Calculated properties

According to r2SCAN, from the elastic constants, Sc3MoN4 (No. 217) has a polycrystalline longitudinal sound velocity of 9.23 km/s, a polycrystalline shear wave velocity vs of 5.60 km/s and a ΘD (elastic) of 831 K.
According to r2SCAN, aluminum orthovanadate (AlVO4) (No. 152) has a V/N of 15.5 Å³ per atom.
At the r2SCAN level, Sc4Rh7Ge6 (Im-3m) shows a V/N of 15.8 Å³ per atom.
According to r2SCAN, Nb2O2(S2O5)(SO3)2 (No. 7) has a net magnetic moment μ of 0.00 Bohr magnetons per atom.